formula; symmetry; system; theory; remark; result
Rh3Sn; I4/mmm; (100) surface, 4.0 Å film; WC; -; near-Fermi-level density of states (DOS, window half-width ≈ 0.2 eV) 1.635 states/eV per atom
Cu1 Nb2 Se6; No. 12; -; r2SCAN+D3(BJ); -; near-Fermi-level density of states (DOS, window half-width ≈ 0.2 eV) 0.376 states/eV per atom
YZrGe; -; (100) film, about 8 Å thick (on the ordered crystal's own axes); r²SCAN; -; near-Fermi-level density of states (DOS, window half-width ≈ 0.2 eV) 0.944 states/eV per atom
As1 Ca1 Ge1 Ru2; No. 107; (100) facet, 8.4 Å slab; PBEsol; -; near-Fermi-level density of states (DOS, window half-width ≈ 0.2 eV) 0.827 states/eV per atom
RbK2PtO4; I-4m2; (100) surface, 12.7 Å film; PBEsol; -; near-Fermi-level density of states (DOS, window half-width ≈ 0.2 eV) 1.512 states/eV per atom
Ag3 Al7; No. 12; (110) facet, 8.7 Å slab; HSE06; -; near-Fermi-level density of states (DOS, window half-width ≈ 0.2 eV) 0.262 states/eV per atom
Al3 Fe8; No. 166; (10-11) facet, 3.4 Å slab; PBEsol+SOC; -; "near-Fermi-level density of states (DOS, window half-width ≈ 0.2 eV) 0.953 states/eV per atom; largest atomic spin magnetic moment 2.663 Bohr magnetons; maximum absolute local orbital moment 0.069 Bohr magnetons"
Se2 Ta5; No. 139; -; rev-vdW-DF2; -; near-Fermi-level density of states (DOS, window half-width ≈ 0.2 eV) 0.625 states/eV per atom
Ir1 Rh1 W2; No. 139; (100) facet, 9.7 Å slab; HSEsol; -; near-Fermi-level density of states (DOS, window half-width ≈ 0.2 eV) 0.557 states/eV per atom
Hf2 Se3 Ta1 Te3; No. 8; free-standing 2D crystal, thickness of 2 layers; TM; -; near-Fermi-level density of states (DOS, window half-width ≈ 0.2 eV) 0.392 states/eV per atom
Sc4RuPd3; P4/mmm; (110) surface, 4.5 Å film; HSE06; doubtful; near-Fermi-level density of states (DOS, window half-width ≈ 0.2 eV) 0.564 states/eV per atom
Ru4Ni3; -; (100) film, about 8 Å thick ({221} on the underlying cubic axes), with Rh for the outermost Ru; HSE06; -; near-Fermi-level density of states (DOS, window half-width ≈ 0.2 eV) 0.861 states/eV per atom
Mo3 Ti4; -; (10-11)-oriented film, approximately 11 Å thick, {433} in cubic notation, with hafnium replacing the outermost titanium; LDA; -; near-Fermi-level density of states (DOS, window half-width ≈ 0.2 eV) 1.407 states/eV per atom
Al1 Au5; -; (10-10)-oriented film, ~13 Å slab cut parallel to {11-20} of the hexagonal parent structure, with Cu occupying the outermost Au sites; r²SCAN; -; near-Fermi-level density of states (DOS, window half-width ≈ 0.2 eV) 0.337 states/eV per atom
Si1 W2; No. 70; (010) facet, 8.4 Å slab; HISS; -; near-Fermi-level density of states (DOS, window half-width ≈ 0.2 eV) 0.509 states/eV per atom
Bi4 Pd1 Rh1; No. 123; (101) facet, 15.4 Å slab; LDA; -; near-Fermi-level density of states (DOS, window half-width ≈ 0.2 eV) 0.594 states/eV per atom
Ni5 Ru1; No. 59; (010) facet, 15.0 Å slab; PBEsol; -; "near-Fermi-level density of states (DOS, window half-width ≈ 0.2 eV) 1.755 states/eV per atom; spin polarization P close to the Fermi level -9.40 %; largest atomic spin magnetic moment 0.475 Bohr magnetons"
C1 Hf3 N2 Nb1; No. 107; (100) facet, 4.5 Å slab; r2SCAN+SOC; doubtful; near-Fermi-level density of states (DOS, window half-width ≈ 0.2 eV) 0.461 states/eV per atom
Pt1 Ta1; No. 123; -; PBEsol; -; "near-Fermi-level density of states (DOS, window half-width ≈ 0.2 eV) 0.541 states/eV per atom; average vF 6.565 10⁵ m/s; shear modulus (VRH average) 130.0 GPa; Hill Young's modulus EH 336.4 GPa; elastic stiffness coefficient c11 502.3 GPa; elastic stiffness coefficient c12 108.7 GPa"
Ag1 Cu1 Sn1; No. 139; (100) facet, 6.2 Å slab; PBEsol; -; near-Fermi-level density of states (DOS, window half-width ≈ 0.2 eV) 0.415 states/eV per atom
In6 Pd2 Rh1; No. 164; (0001) facet, 10.8 Å slab; HSE06; doubtful; near-Fermi-level density of states (DOS, window half-width ≈ 0.2 eV) 0.389 states/eV per atom
Ca3 Ge2 In3 Ni1; No. 189; -; r2SCAN+rVV10; -; near-Fermi-level density of states (DOS, window half-width ≈ 0.2 eV) 0.257 states/eV per atom
Pd3 Pt2 Y1; No. 166; (0001) facet, 7.0 Å slab; HSE06; doubtful; near-Fermi-level density of states (DOS, window half-width ≈ 0.2 eV) 0.456 states/eV per atom
VPt4Pd2; C2/m; (110) surface, 3.5 Å film; rev-vdW-DF2; -; near-Fermi-level density of states (DOS, window half-width ≈ 0.2 eV) 0.923 states/eV per atom